DFT results

formula & space group & system & method & remark & highest-frequency Γ mode without LO–TO splitting [cm⁻¹] \\
\hline
CaHg & Cmcm & on the lattice of CaZn & DFT (PBEsol) & without LO-TO splitting & 203 \\
Nb2Ni3RhAl6 & I4mm & - & DFT (PBEsol) & without LO-TO splitting & 362 \\
2H-NbSe2 & P63/mmc & +1.5% shear strain between [1-100] and [0001] & rVV10 & without LO-TO splitting & 281 \\
C5Si3 & #8 & - & GFN1-xTB (tight binding) & without LO-TO splitting & 984 \\